Calculated properties

Compound, Theory, Remark, Bond dissociation energy D_0 [eV]
dissociation of gaseous Fe(CO) into Fe and CO, ωB97M-V//ωB97X-D3(BJ), not checked against measurements; a ground state's spin is unsure; the neutral has a lower form, -0.10